MgBe$_2$Te$_3$ (space group Cc, no. 9) by r2SCAN meta-GGA -> V/N 26.0 Å3/atom
(010)-oriented ordered Ge$_{0.75}$Si$_{0.25}$C surface (space group Cm, no. 8), 6.5 Å slab by mBEEF -> workfunction 5.01 eV
Li2HfBr6 (space group P-31m) by HSE06+D3 -> computed energy band gap 4.49 eV
(010)-oriented Na$_2$CN$_2$ surface (space group C2/m, no. 12), 4.9 Å slab by HSE06 hybrid DFT -> computed energy band gap 3.71 eV